First-principles data

H₂O adsorbate on Mo(110) precovered with ethylcyclopentadienyl at an areal density of 2.3 nm⁻², 1.75 nm² cell by RPBE//rev-vdW-DF2 (remark: the same calculation in rev-vdW-DF2 missed its lab check on clean surfaces) -> ΔE_ads (negative for stable adsorption) 0.39 eV
dicobalt hexacarbonyl tert-butylacetylene adsorbed on Si(100)-(2×1), with one F on each dimer atom, coverage 0.42 per nm², intact by RPBE-D3//r²SCAN+rVV10 (remark: not checked against measurements) -> binding energy to the surface (negative if bound) -0.53 eV
adsorption structure of C₂H₄ on bare, non-hydroxylated β-Si₃N₄(0001), coverage 0.67 per nm², intact by RPBE-D3//r²SCAN+rVV10 (remark: not checked against measurements; the surface is metastable, as it has a lower form) -> binding energy to the surface (negative if bound) -2.36 eV
Ru(CO)5 adsorbed on Ru(0001) by rev-vdW-DF2 (remark: this method missed its lab check; a ligand is bound by another atom than usual; some starts fell apart, so it may be short-lived) -> ΔE_ads (negative for stable adsorption) -4.55 eV, E_f (vs. Ru(s), CH₄(g), H₂O(g), H₂(g)) 5.79 eV
adsorbed cyclic C(CHCH₃)CHCHCHCH on the CoSi₂(110) surface exposing both Co and Si by rev-vdW-DF2 (remark: this method missed its lab check) -> ΔE_ads (negative for stable adsorption) -2.22 eV, formation energy (reference species: CH₄(g), H₂(g)) 6.06 eV
SF₆ adsorbed on fluorinated bixbyite In₂O₃(111) with 3.4 bridging F per nm², coverage 0.56 per nm², intact by rev-vdW-DF2//r²SCAN+rVV10 (remark: not checked against measurements) -> binding energy to the surface (negative if bound) -0.29 eV
Al(CH₃)₂Cl on Al/Co-terminated CoAl(110) with 6.6 preadsorbed CH₃ per nm², 0.91 nm² cell by r²SCAN+rVV10//rev-vdW-DF2 (remark: the same calculation in rev-vdW-DF2 missed its lab check on clean surfaces; the layer rearranges into a higher form than its reference, and a lower one may exist; an adsorbed state may be short-lived; the slab's lower magnetic state isn't used) -> ΔE_ads (negative for stable adsorption) -0.85 eV
Al(N(CH3)2)3 adsorbed on Al-terminated D023-ZrAl3(110) by rev-vdW-DF2 (remark: this method missed its lab check) -> ΔE_ads (negative for stable adsorption) -2.89 eV, E_f (vs. Al(s), CH₄(g), NH₃(g), H₂(g)) 2.08 eV